Calculated properties

We ran rVV10 on a sheet of HfZr3Se8 [R-3m] (3 layers) and found that its hole mass (harmonic mean over directions) is 0.184 m_e.